| Crystal | Space group | Functional | Result |
|---|---|---|---|
| rhombohedral Ca6N2Se3 | R-3c | r²SCAN | Ca–N nearest-neighbor distance 2.34 angstrom; Ca–Se nearest-neighbor distance 3.02 angstrom |
| orthorhombic Ca2Ga3 | Fdd2 | r²SCAN | closest Ga–Ga contact distance 2.61 angstrom; Ca–Ga nearest-neighbor distance 3.05 angstrom |
| monoclinic C14H8Cu2N6O | C2/c | r2SCAN+rVV10 | C–H nearest-neighbor distance 1.08 angstrom; C–N nearest-neighbor distance 1.17 angstrom; C–O nearest-neighbor distance 1.35 angstrom; Cu–C nearest-neighbor distance 1.85 angstrom |
| monoclinic AgCl3LiTl | P2_1/m | r2SCAN+rVV10 | Li–Cl nearest-neighbor distance 2.35 angstrom; Ag–Cl nearest-neighbor distance 2.53 angstrom; Tl–Cl nearest-neighbor distance 3.09 angstrom |
| NbMn4In | F-43m | r²SCAN | closest Mn–Mn contact distance 2.49 angstrom; Mn–In nearest-neighbor distance 2.93 angstrom; Nb–Mn nearest-neighbor distance 2.94 angstrom |
| tetragonal Ca2Ge4Ir3Pt | P-4m2 | r²SCAN | Ir–Ge nearest-neighbor distance 2.44 angstrom; Pt–Ge nearest-neighbor distance 2.52 angstrom; Ca–Ir nearest-neighbor distance 3.19 angstrom |
| tetragonal Ge2Ir2Y | I4/mmm | r²SCAN | Ir–Ge nearest-neighbor distance 2.45 angstrom; Y–Ge nearest-neighbor distance 3.18 angstrom |
| C4H5LiO6 | P21 | r2SCAN+rVV10 | H–O nearest-neighbor distance 0.98 angstrom; H–C nearest-neighbor distance 1.09 angstrom; C–O nearest-neighbor distance 1.22 angstrom; Li–O nearest-neighbor distance 1.91 angstrom |
| triclinic AuBr7Te | P-1 | r2SCAN+rVV10 | Au–Br nearest-neighbor distance 2.43 angstrom; Te–Br nearest-neighbor distance 2.51 angstrom |
| rhombohedral AmBaCl6 | R-3 | r2SCAN+rVV10 | Am–Cl nearest-neighbor distance 2.60 angstrom; Ba–Cl nearest-neighbor distance 3.08 angstrom |
| RbKAu4P2 | I-4m2 | r2SCAN+rVV10 | Au–P nearest-neighbor distance 2.33 angstrom; K–Au nearest-neighbor distance 3.69 angstrom; Rb–Au nearest-neighbor distance 3.70 angstrom |
| LaAlSn | I41md | r²SCAN | Al–Sn nearest-neighbor distance 2.61 angstrom; La–Al nearest-neighbor distance 3.46 angstrom |